Computed values

FrCu₂Cl₆ [C2/m, No. 12] by r2SCAN+rVV10 → electron effective mass 1.70 m_e